Al3PAs2 (space group Cc) | r2SCAN (remark: doubtful: it includes the strain energy of another functional's geometry) | E_f: -0.67 eV/atom
Al5 Cu1 (space group Pmmn, #59), at p = 1.5 GPa | r2SCAN | unit-cell parameter a: 2.821 Å | b-axis lattice constant: 13.70 Å | lattice parameter c: 4.626 Å | ρ_calc: 3.686 g/cc | average nearest-neighbour interatomic distance: 2.673 Å | smallest first-neighbour distance of copper: 2.651 Å
Au3 In1 Sb1 (space group P2/m, #10) | PBEsol | E_f: -0.07 eV/atom
Bi2 Pb1 Si1 (space group R3m, #160) | PET-OMat-S (machine-learned potential) | E_f: 0.38 eV/atom
Nb1 Re1 S2 Se2 (space group P3m1, #156) | optB88-vdW | E_f: -0.71 eV/atom
bismuth antimonide (space group F4̄3m, #216) | LDA | N(E) within ~0.2 eV of E_F: 0.510 states/eV per atom | mean Fermi speed: 6.067 10⁵ m/s | ΔE relative to P21/m: 330.3 meV/atom
ordered InSe₀.₇₅S₀.₂₅ (space group P3m1, #156) | LDA (remark: doubtful: the gap is so narrow that the bands may be inverted) | electron band mass: 0.06 m0
ordered Sc₀.₅In₀.₅N (space group R3̄m, #166), +0.8% uniaxial strain parallel to [0001] | PET-MAD-S 1.6 (machine-learned potential) | strain energy E_s: 0.878 meV/atom | uniaxial normal stress (compression negative): 2.826 GPa